Simulation summary

ordered Zr1.5Hf1.5N4 [Imm2] by PET-OMAD-S (machine-learned potential) => E_form -1.73 eV/atom